DFT results

When a 5-atom Mo cluster on Si(111), with one CH3 on each top Si atom (lowest form found, unreacted with the surface) is calculated with r2SCAN+rVV10 (remark: this method missed its lab check; rests on an intact structure that is metastable against reacting with the surface), the energy per atom relative to the bulk metal is 3.53 eV, the binding energy per atom against free atoms (positive if bound) is 2.46 eV and the energy to split into adsorbed clusters of 3 and 2 atoms is 4.44 eV.